Computed values

PET-OMat-S (machine-learned potential) gives TiWNi4 [C2/m] a volume per atom of 12.4 Å³ per atom.